First-principles data

r²SCAN run on monoclinic HfO2, Ca incorporated on the Hf sublattice adjacent to Ca incorporated on the Hf sublattice (Ca_Hf–Ca_Hf) (remark: the host may rearrange around Ca_Hf–Ca_Hf(-2)) finished: E(2-/4-) - E_VBM = 1.23 eV